First-principles data

- NiCl2(10-14) with a single extra NiCl2 formula unit, reaction Ni(hfac)* + Cl* + Hhfac(g) → Ni(hfac)2* + HCl(g) at the added Ni atom (originally bonded to 4 Cl), surface area of 1.44 nm² per cell: rev-vdW-DF2//r²SCAN+rVV10 (remark: not checked against measurements; crowded by its periodic images) reaction energy of the ligand's uptake -0.06 eV
- reaction HCl* → Cl* + H* on Si-terminated ZrSi2(021) (axes c < a < b): r²SCAN+rVV10//rev-vdW-DF2 (remark: the same calculation in rev-vdW-DF2 missed its lab check; the saddle is mainly another motion than the bond's breaking) reaction barrier measured from the adsorbed reactant 0.05 eV, transition-state energy referenced to the vapour-phase reactant -0.19 eV
- AlN (wurtzite), Dy content 25% of cation sites, unstressed, disorder represented by a single Al36Dy12N48 quasirandom cell: HSE06 hybrid DFT (remark: not checked against measurements) lattice parameter a 3.286 Å, c-axis lattice parameter 5.134 Å
- wurtzite GaN (space group P63mc), Fe on Ga's site next to a vacancy of N, charge +3, spin 5/2, about C3v symmetry, nucleus: N with 1 Fe at 1.90 Å and 3 Ga at 1.94 to 2.00 Å, 1.9 Å from the atom with the most spin, mean of 3 alike: HSE06 hybrid DFT smallest-magnitude principal value of the ¹⁴N hyperfine tensor 2.63 MHz, ¹⁴N principal hyperfine coupling constant (middle by magnitude) 3.41 MHz, ¹⁴N hyperfine A-tensor eigenvalue with the largest absolute value 5.15 MHz, core-polarization contribution to the ¹⁴N isotropic hyperfine coupling constant -1.86 MHz